Calculated properties

[MACE-MPA-0 (machine-learned potential)] D022 titanium trialuminide, +1.5% biaxial strain in the (001) plane: energy relative to the unstrained cell = 5.812 meV/atom, mean in-plane stress, positive in tension = 3.835 GPa
[rVV10] Zn2SSe (space group P3m1), +3% biaxial strain in the (0001) plane, other dimensions held: energy relative to the unstrained cell = 17.47 meV/atom, mean in-plane stress, positive in tension = 4.025 GPa
[r2SCAN+rVV10] SnGeO2 (space group P4/nmm), +1.5% biaxial strain in the (001) plane: energy relative to the unstrained cell = 4.380 meV/atom, mean in-plane stress, positive in tension = 3.213 GPa
[DFT-PBEsol] ordered LiTa₀.₅Nb₀.₅O₃ (space group I4mm, No. 107), +0.75% biaxial strain in the (001) plane: energy relative to the unstrained cell = 1.243 meV/atom, mean in-plane stress, positive in tension = 2.179 GPa
[DFT-PBEsol] ordered In₀.₇₅Ga₀.₂₅Te₀.₅Se₀.₅ (space group C2, No. 5), -1.6% uniaxial strain along [001]: energy relative to the unstrained cell = 1.314 meV/atom, uniaxial stress, positive in tension = -0.924 GPa
[PBE+D3(BJ)] ordered W₀.₅Mo₀.₅Se₂ (space group P6̄m2, No. 187), +3.6% biaxial strain in the (0001) plane, other dimensions held: energy relative to the unstrained cell = 33.87 meV/atom, mean in-plane stress, positive in tension = 7.208 GPa
[PET-OMAD-S (machine-learned potential)] PdPtGeSi (space group Pm, No. 6), +2% biaxial strain in the (001) plane, other dimensions held: energy relative to the unstrained cell = 13.03 meV/atom, mean in-plane stress, positive in tension = 6.449 GPa
[PET-MAD-S 1.6 (machine-learned potential)] AuSn₂ (space group I4/mmm, No. 139), -3.6% biaxial strain in the (001) plane, other dimensions held: energy relative to the unstrained cell = 22.72 meV/atom, mean in-plane stress, positive in tension = -4.848 GPa